Relaxed structures from a DFT study of SiH2CH3 adsorbed on Si-terminated TaSi2(10-12) precovered with 6.5 I per nm²

They can include metastable forms and reference structures, such as a clean host or a free molecule. Learned potentials proposed many of the starting structures, and made any amorphous part.

A slab (CH5I10Si61Ta27), relaxed in rev-vdW-DF2 with the first 45 atoms held:
104
Lattice="14.3049 0 0 -4.6427 10.6756 0 0 0 25" pbc="T T F"
Si 10.787 1.638 6
Si 6.519 2.264 6.038
Si -0.298 5.197 6
Si 9.74 5.822 6.038
Si 2.923 8.755 6
Si -1.344 9.381 6.038
Si 13.721 0.529 6.488
Si 2.636 4.087 6.488
Si 5.857 7.646 6.488
Ta 8.317 0.564 6.88
Si 4.068 1.101 6.86
Ta 11.538 4.123 6.88
Si 7.289 4.66 6.86
Ta 0.454 7.681 6.88
Si 10.509 8.218 6.86
Ta 0.257 3.004 7.31
Ta 3.478 6.563 7.31
Ta 6.698 10.121 7.31
Ta 1.67 0.107 7.74
Ta 4.891 3.665 7.74
Ta 8.112 7.224 7.74
Si 9.069 3.049 7.759
Si -2.015 6.607 7.759
Si 1.205 10.166 7.759
Si 12.182 1.921 8.132
Si 1.098 5.48 8.132
Si 4.319 9.038 8.132
Si 6.761 2.045 8.581
Si 2.493 2.671 8.62
Si 9.981 5.604 8.581
Si 5.714 6.229 8.62
Si -1.103 9.162 8.581
Si 8.935 9.788 8.62
Si 9.695 0.936 9.069
Si -1.389 4.494 9.069
Si 1.831 8.053 9.069
Si 0.042 1.508 9.442
Si 3.263 5.067 9.442
Si 6.483 8.625 9.442
Ta 4.291 0.971 9.461
Ta 7.512 4.53 9.461
Ta 10.733 8.088 9.461
Ta 10.536 3.411 9.891
Ta -0.548 6.97 9.891
Ta 2.672 10.528 9.891
Si 5.051 3.441 10.3
Ta 0.87 4.079 10.295
Si 8.251 7.02 10.329
Ta 4.075 7.625 10.251
Si -2.849 10.554 10.338
Ta 11.955 0.533 10.367
Si 8.142 2.326 10.671
Si 11.429 5.844 10.692
Si 0.297 9.44 10.707
Si 12.798 3.11 11.125
Si 1.693 6.653 11.137
Si 2.677 2.423 11.189
Si 5.883 5.997 11.204
Si 4.952 10.193 11.174
Si 9.108 9.588 11.259
Si 5.66 1.333 11.734
Si 8.943 4.91 11.722
Si -2.2 8.465 11.752
Ta 0.284 1.44 11.965
Si 10.281 1.88 12.037
Ta 3.463 4.979 11.956
Si -0.652 5.446 12.088
Ta 6.633 8.444 12.084
Si 2.546 8.991 12.178
Ta 3.299 0.246 12.416
Ta 6.54 3.773 12.381
Ta 9.765 7.375 12.493
Ta 7.904 0.846 12.801
Ta 11.235 4.344 12.835
Ta 0.074 7.931 12.839
Si 1.194 3.962 12.889
Si 4.274 7.352 12.878
Si 4.178 2.811 13.07
Si 12.327 1.572 13.217
Si 7.362 6.189 13.16
Si -3.718 9.959 13.283
Si 8.831 3.145 13.485
Si -2.258 6.671 13.528
Si 0.946 10.256 13.51
Si 1.985 6.35 13.727
Si 4.817 9.666 13.744
H 7.032 9.151 13.815
Si -0.824 3.522 14.051
H 10.576 7.378 14.172
Si 8.232 8.102 14.324
I 3.115 1.664 15.052
I 6.155 4.77 15.106
I 6.775 0.75 15.495
I 11.352 0.674 15.456
I 10.015 4.255 15.48
I -0.948 7.505 15.569
I -3.929 10.038 15.888
I 4.439 8.516 16.032
I 2.406 5.522 16.111
C 7.93 7.802 16.162
H 7.085 7.124 16.317
I -0.544 3.3 16.527
H 8.852 7.342 16.549
H 7.742 8.742 16.692

A slab (CH5I10Si61Ta27), relaxed in rev-vdW-DF2 with the first 45 atoms held:
104
Lattice="14.3049 0 0 -4.6427 10.6756 0 0 0 25" pbc="T T F"
Si 10.787 1.638 6
Si 6.519 2.264 6.038
Si -0.298 5.197 6
Si 9.74 5.822 6.038
Si 2.923 8.755 6
Si -1.344 9.381 6.038
Si 13.721 0.529 6.488
Si 2.636 4.087 6.488
Si 5.857 7.646 6.488
Ta 8.317 0.564 6.88
Si 4.068 1.101 6.86
Ta 11.538 4.123 6.88
Si 7.289 4.66 6.86
Ta 0.454 7.681 6.88
Si 10.509 8.218 6.86
Ta 0.257 3.004 7.31
Ta 3.478 6.563 7.31
Ta 6.698 10.121 7.31
Ta 1.67 0.107 7.74
Ta 4.891 3.665 7.74
Ta 8.112 7.224 7.74
Si 9.069 3.049 7.759
Si -2.015 6.607 7.759
Si 1.205 10.166 7.759
Si 12.182 1.921 8.132
Si 1.098 5.48 8.132
Si 4.319 9.038 8.132
Si 6.761 2.045 8.581
Si 2.493 2.671 8.62
Si 9.981 5.604 8.581
Si 5.714 6.229 8.62
Si -1.103 9.162 8.581
Si 8.935 9.788 8.62
Si 9.695 0.936 9.069
Si -1.389 4.494 9.069
Si 1.831 8.053 9.069
Si 0.042 1.508 9.442
Si 3.263 5.067 9.442
Si 6.483 8.625 9.442
Ta 4.291 0.971 9.461
Ta 7.512 4.53 9.461
Ta 10.733 8.088 9.461
Ta 10.536 3.411 9.891
Ta -0.548 6.97 9.891
Ta 2.672 10.528 9.891
Ta 11.949 0.512 10.275
Si 5.052 3.477 10.323
Ta 0.854 4.081 10.276
Si 8.286 7.002 10.307
Ta 4.088 7.65 10.337
Si -2.822 10.568 10.316
Si 8.197 2.338 10.713
Si 11.404 5.862 10.688
Si 0.324 9.419 10.712
Si 12.77 3.072 11.137
Si 5.926 6.009 11.087
Si 4.911 10.214 11.149
Si 2.621 2.441 11.218
Si 1.704 6.677 11.199
Si 9.106 9.566 11.284
Si 5.743 1.326 11.677
Si -2.162 8.511 11.699
Si 8.919 4.882 11.756
Ta 0.244 1.391 11.989
Ta 6.713 8.548 11.963
Ta 3.493 4.986 12.135
Si -0.699 5.457 12.193
Si 10.393 1.915 12.268
Si 2.56 8.982 12.258
Ta 3.321 0.257 12.369
Ta 9.775 7.333 12.389
Ta 6.518 3.834 12.452
Ta 7.979 0.884 12.809
Ta 11.198 4.453 12.842
Si 12.176 0.269 12.896
Si 1.026 3.772 12.891
Ta 0.07 7.994 12.932
Si 4.198 2.692 13.026
Si 4.439 7.55 12.994
Si 7.321 6.286 13.09
Si -3.654 9.835 13.28
Si 0.988 10.328 13.493
Si -2.229 6.832 13.566
Si 12.843 2.581 13.68
Si 5.163 9.902 13.732
Si 8.857 3.229 13.762
Si 1.573 5.985 13.759
H 3.623 4.782 13.994
Si 5.225 5.382 14.136
H 5.978 3.718 14.242
I 3.171 1.599 15.05
I 8.646 7.125 15.084
I 6.854 0.654 15.455
I 11.842 5.355 15.622
I -0.015 8.333 15.751
I -3.569 9.675 15.858
C 5.223 5.515 16.007
I 12.966 1.944 16.13
I 1.651 5.084 16.183
I 5.583 9.466 16.208
I 8.792 3.413 16.348
H 6.268 5.564 16.347
H 4.682 6.408 16.344
H 4.751 4.621 16.439

A slab (CH5I10Si61Ta27), relaxed in rev-vdW-DF2 with the first 45 atoms held:
104
Lattice="14.3049 0 0 -4.6427 10.6756 0 0 0 25" pbc="T T F"
Si 10.787 1.638 6
Si 6.519 2.264 6.038
Si -0.298 5.197 6
Si 9.74 5.822 6.038
Si 2.923 8.755 6
Si -1.344 9.381 6.038
Si 13.721 0.529 6.488
Si 2.636 4.087 6.488
Si 5.857 7.646 6.488
Ta 8.317 0.564 6.88
Si 4.068 1.101 6.86
Ta 11.538 4.123 6.88
Si 7.289 4.66 6.86
Ta 0.454 7.681 6.88
Si 10.509 8.218 6.86
Ta 0.257 3.004 7.31
Ta 3.478 6.563 7.31
Ta 6.698 10.121 7.31
Ta 1.67 0.107 7.74
Ta 4.891 3.665 7.74
Ta 8.112 7.224 7.74
Si 9.069 3.049 7.759
Si -2.015 6.607 7.759
Si 1.205 10.166 7.759
Si 12.182 1.921 8.132
Si 1.098 5.48 8.132
Si 4.319 9.038 8.132
Si 6.761 2.045 8.581
Si 2.493 2.671 8.62
Si 9.981 5.604 8.581
Si 5.714 6.229 8.62
Si -1.103 9.162 8.581
Si 8.935 9.788 8.62
Si 9.695 0.936 9.069
Si -1.389 4.494 9.069
Si 1.831 8.053 9.069
Si 0.042 1.508 9.442
Si 3.263 5.067 9.442
Si 6.483 8.625 9.442
Ta 4.291 0.971 9.461
Ta 7.512 4.53 9.461
Ta 10.733 8.088 9.461
Ta 10.536 3.411 9.891
Ta -0.548 6.97 9.891
Ta 2.672 10.528 9.891
Ta 11.955 0.53 10.284
Ta 0.865 4.086 10.272
Si 8.272 6.986 10.313
Ta 4.089 7.655 10.344
Si -2.798 10.586 10.3
Si 5.062 3.474 10.353
Si 8.191 2.318 10.722
Si 11.395 5.864 10.687
Si 0.271 9.43 10.678
Si 12.784 3.106 11.142
Si 4.944 10.266 11.116
Si 2.698 2.485 11.241
Si 1.702 6.676 11.243
Si 9.141 9.572 11.197
Si 5.861 6.003 11.291
Si -2.169 8.521 11.704
Si 5.732 1.348 11.76
Si 8.931 4.891 11.772
Ta 6.773 8.588 11.937
Ta 0.269 1.437 11.956
Ta 3.439 4.972 12.02
Si 10.424 1.914 12.118
Si 2.344 9.053 12.082
Si -0.712 5.428 12.156
Ta 9.813 7.371 12.343
Ta 3.336 0.285 12.377
Ta 6.636 3.765 12.433
Si 12.276 0.396 12.871
Ta 8.05 0.819 12.87
Si 1.073 3.79 12.885
Ta 11.207 4.436 12.862
Ta 0.023 8.018 12.912
Si 4.456 8.458 12.936
Si 7.476 6.404 13.072
Si -3.653 9.941 13.081
Si 4.257 2.828 13.153
Si -2.202 6.767 13.544
Si 0.919 10.356 13.591
Si 12.988 2.663 13.731
Si 9.056 3.084 13.776
Si 1.305 5.945 13.849
Si 5.616 10.305 13.937
I 3.915 6.499 14.548
H 7.984 0.922 14.818
I 3.106 1.534 15.07
I 9.798 8.626 15.078
I 7.05 4.993 15.185
Si 6.787 0.118 15.468
I 11.552 5.332 15.633
I -0.358 8.462 15.776
H 2.839 9.544 15.887
I 13.454 1.769 16.079
I 9.589 2.521 16.329
I 1.178 4.976 16.255
I 6.011 9.351 16.252
H 6.015 2.208 16.592
C 6.237 1.179 16.908
H 5.331 0.737 17.346
H 7.039 1.205 17.659

A slab (CH5I10Si61Ta27), relaxed in rev-vdW-DF2 with the first 45 atoms held:
104
Lattice="14.3049 0 0 -4.6427 10.6756 0 0 0 25" pbc="T T F"
Si 10.787 1.638 6
Si 6.519 2.264 6.038
Si -0.298 5.197 6
Si 9.74 5.822 6.038
Si 2.923 8.755 6
Si -1.344 9.381 6.038
Si 13.721 0.529 6.488
Si 2.636 4.087 6.488
Si 5.857 7.646 6.488
Ta 8.317 0.564 6.88
Si 4.068 1.101 6.86
Ta 11.538 4.123 6.88
Si 7.289 4.66 6.86
Ta 0.454 7.681 6.88
Si 10.509 8.218 6.86
Ta 0.257 3.004 7.31
Ta 3.478 6.563 7.31
Ta 6.698 10.121 7.31
Ta 1.67 0.107 7.74
Ta 4.891 3.665 7.74
Ta 8.112 7.224 7.74
Si 9.069 3.049 7.759
Si -2.015 6.607 7.759
Si 1.205 10.166 7.759
Si 12.182 1.921 8.132
Si 1.098 5.48 8.132
Si 4.319 9.038 8.132
Si 6.761 2.045 8.581
Si 2.493 2.671 8.62
Si 9.981 5.604 8.581
Si 5.714 6.229 8.62
Si -1.103 9.162 8.581
Si 8.935 9.788 8.62
Si 9.695 0.936 9.069
Si -1.389 4.494 9.069
Si 1.831 8.053 9.069
Si 0.042 1.508 9.442
Si 3.263 5.067 9.442
Si 6.483 8.625 9.442
Ta 4.291 0.971 9.461
Ta 7.512 4.53 9.461
Ta 10.733 8.088 9.461
Ta 10.536 3.411 9.891
Ta -0.548 6.97 9.891
Ta 2.672 10.528 9.891
Ta 11.961 0.53 10.28
Si 5.057 3.445 10.315
Ta 0.859 4.071 10.265
Si 8.253 7.017 10.319
Ta 4.079 7.636 10.291
Si -2.816 10.564 10.317
Si 8.181 2.313 10.685
Si 11.408 5.876 10.679
Si 0.323 9.435 10.701
Si 12.774 3.067 11.131
Si 1.69 6.653 11.146
Si 2.662 2.437 11.21
Si 5.873 5.988 11.196
Si 4.946 10.175 11.155
Si 9.101 9.595 11.298
Si 8.928 4.887 11.686
Si -2.165 8.466 11.719
Si 5.66 1.333 11.76
Ta 0.27 1.429 11.976
Ta 3.454 4.983 11.964
Si 10.408 1.862 12.176
Si -0.679 5.418 12.178
Ta 6.724 8.545 12.183
Si 2.586 8.984 12.192
Ta 3.295 0.242 12.401
Ta 6.524 3.756 12.44
Ta 9.775 7.335 12.372
Ta 7.941 0.837 12.801
Ta 11.173 4.404 12.789
Ta 0.084 7.938 12.823
Si 12.262 0.465 12.93
Si 1.102 3.878 12.869
Si 4.396 7.293 12.991
Si 4.15 2.811 13.103
Si 7.346 6.108 13.1
Si -3.683 9.881 13.245
Si 8.843 3.153 13.491
Si -2.269 6.721 13.496
Si 0.979 10.234 13.494
Si -1.152 2.971 13.732
Si 1.824 6.172 13.697
Si 5.164 10.024 13.857
H 7.388 8.913 14.043
H 9.592 7.722 14.246
Si 8.039 7.577 14.602
I 3.112 1.554 15.046
I 6.005 4.287 15.264
I 6.856 0.588 15.501
I 10 4.265 15.482
I -1.031 7.633 15.531
I 4.281 8.114 15.616
I -4.157 10.003 15.776
I 10.972 0.466 15.963
I 2.182 5.385 16.119
I -0.668 3.009 16.229
C 7.894 7.464 16.469
H 7.163 6.685 16.72
H 8.881 7.199 16.874
H 7.575 8.433 16.875

A slab (I10Si60Ta27), relaxed in rev-vdW-DF2 with the first 45 atoms held:
97
Lattice="14.3049 0 0 -4.6427 10.6756 0 0 0 25" pbc="T T F"
Si 10.787 1.638 6
Si 6.519 2.264 6.038
Si -0.298 5.197 6
Si 9.74 5.822 6.038
Si 2.923 8.755 6
Si -1.344 9.381 6.038
Si 13.721 0.529 6.488
Si 2.636 4.087 6.488
Si 5.857 7.646 6.488
Ta 8.317 0.564 6.88
Si 4.068 1.101 6.86
Ta 11.538 4.123 6.88
Si 7.289 4.66 6.86
Ta 0.454 7.681 6.88
Si 10.509 8.218 6.86
Ta 0.257 3.004 7.31
Ta 3.478 6.563 7.31
Ta 6.698 10.121 7.31
Ta 1.67 0.107 7.74
Ta 4.891 3.665 7.74
Ta 8.112 7.224 7.74
Si 9.069 3.049 7.759
Si -2.015 6.607 7.759
Si 1.205 10.166 7.759
Si 12.182 1.921 8.132
Si 1.098 5.48 8.132
Si 4.319 9.038 8.132
Si 6.761 2.045 8.581
Si 2.493 2.671 8.62
Si 9.981 5.604 8.581
Si 5.714 6.229 8.62
Si -1.103 9.162 8.581
Si 8.935 9.788 8.62
Si 9.695 0.936 9.069
Si -1.389 4.494 9.069
Si 1.831 8.053 9.069
Si 0.042 1.508 9.442
Si 3.263 5.067 9.442
Si 6.483 8.625 9.442
Ta 4.291 0.971 9.461
Ta 7.512 4.53 9.461
Ta 10.733 8.088 9.461
Ta 10.536 3.411 9.891
Ta -0.548 6.97 9.891
Ta 2.672 10.528 9.891
Ta 11.958 0.532 10.268
Si 5.056 3.443 10.32
Ta 0.866 4.079 10.266
Si 8.265 7.008 10.324
Ta 4.084 7.643 10.289
Si -2.81 10.565 10.321
Si 8.184 2.327 10.69
Si 11.402 5.884 10.692
Si 0.329 9.441 10.709
Si 12.774 3.075 11.134
Si 1.7 6.659 11.147
Si 2.663 2.439 11.231
Si 5.896 5.996 11.213
Si 9.087 9.552 11.238
Si 4.916 10.214 11.154
Si 5.679 1.351 11.756
Si 8.904 4.919 11.751
Si -2.167 8.465 11.752
Ta 0.245 1.419 11.98
Ta 3.467 4.987 11.965
Ta 6.674 8.553 11.999
Si 10.438 1.855 12.192
Si -0.66 5.425 12.158
Si 2.595 8.999 12.191
Ta 3.317 0.242 12.42
Ta 6.55 3.796 12.412
Ta 9.764 7.355 12.415
Ta 7.956 0.861 12.81
Ta 11.188 4.402 12.811
Ta 0.103 7.941 12.836
Si 12.26 0.342 12.919
Si 1.108 3.884 12.871
Si 4.407 7.328 12.971
Si 4.176 2.812 13.117
Si 7.369 6.368 13.133
Si -3.695 9.908 13.117
Si 8.88 3.156 13.495
Si -2.216 6.697 13.503
Si 1.005 10.251 13.507
Si -1.125 2.946 13.731
Si 1.84 6.158 13.706
Si 5.229 10.008 13.823
I 3.118 1.517 15.089
I 6.395 4.977 15.125
I 9.608 8.605 15.125
I 6.858 0.7 15.514
I 10.128 4.157 15.52
I -0.96 7.613 15.56
I 4.229 8.19 15.581
I 11.167 0.347 15.907
I 2.284 5.355 16.122
I -0.496 2.771 16.199
